Calculations on cubic double perovskite MoCaBa2O6(100) surface (O-terminated, with 2 Ba beneath, from the bulk band edges) with r2SCAN yield an EA of 2.20 eV.
With HSE06, we obtain for N on S's site in La3AgSiS7 [P63] (site 6c at 0.12 0.59 0.77) an ε(1+/1-) − Ev of 0.94 eV and an Ec − ε(1+/1-) of 1.86 eV.
With r2SCAN with HSE06 band edges, we obtain for an O atom occupying a N lattice site (O_N) in wurtzite-derived Mg2PN3 (site 8b at 0.14 0.2 0.55) an ε(1+/1-) − Ev of 3.40 eV and an Ec − ε(1+/1-) of 1.66 eV.
Calculations on Cu2BaSb2(101) surface [I4/mmm] (Sb-terminated, with Cu, Ba and Sb beneath) with r2SCAN yield a workfunction of 4.10 eV.